crystal & space group & case & functional & average displacement of first-nearest-neighbor atoms away from the defect site [angstrom] & largest displacement of a host atom [angstrom] \\
\hline
monoclinic Bi₂AuY & C2/m, #12 & neutral yttrium vacancy, supercell of 32 atoms & DFT (r2SCAN) & -0.071 & 0.215 \\